Calculated properties

Crystal; Case; Functional; Remark; Energy of the transition state less that on the clean surface, both relative to the gas [eV]
surface reaction CH₃OH* → CH₂OH* + H* on the (211) face of iridium at an initial methylcyclopentadienyl (MeCp) coverage of 1.6 nm⁻²; cell cross-section 1.82 nm^2; optB88-vdW//rev-vdW-DF2; "the same calculation in rev-vdW-DF2 missed its lab check on clean surfaces' barriers; the clean surface's cell may differ in width"; 0.24
step SiH₃Cl* → SiH₂Cl* + H* on EtCp-precovered CoSi(100) (Co/Si termination, 1.9 EtCp nm⁻²); cell cross-section 1.56 nm^2; r2SCAN+rVV10//rev-vdW-DF2; "the same calculation in rev-vdW-DF2 missed its lab check on clean surfaces' barriers; the slab's lower magnetic state isn't used; the clean surface's value is doubtful; the clean surface's cell may differ in width"; 0.11
elementary step SiH(CH₃)₃* → Si(CH₃)₃* + H* on Br-covered Mo(110) with 5.3 preadsorbed Br atoms per nm²; cell cross-section 1.12 nm^2; optB88-vdW//rev-vdW-DF2; "the same calculation in rev-vdW-DF2 missed its lab check on clean surfaces' barriers; the layer rearranges into a higher form than its reference, and a lower one may exist; the clean surface's value is doubtful; it binds differently on the clean surface"; -0.04
reaction RuCp2* → Ru(cyclo[CCHCHCHCH])(Cp)* + H* on Ru(10-15) precovered with 8.9 CO per nm²; cell cross-section 1.69 nm^2; rev-vdW-DF2; "this method missed its lab check on clean surfaces' barriers; it binds differently on the clean surface"; 2.60
reaction Rh(acac)(cod)* + O* → Rh(CH3C(O)CHC(CH2)O)(cod)* + OH* on Rh(111) precovered with 7.6 O per nm²; 1.57 nm² cell, acac: acetylacetonate, cod: 1,5-cyclooctadiene; r2SCAN+rVV10//rev-vdW-DF2; "the same calculation in rev-vdW-DF2 missed its lab check on clean surfaces' barriers; the layer has a lower arrangement that the search missed; the layer rearranges into a higher form than its reference, and a lower one may exist; the search may have missed a lower arrangement of the layer; the slab's lower magnetic state isn't used; the clean surface's cell may differ in width; it binds differently on the clean surface"; 2.22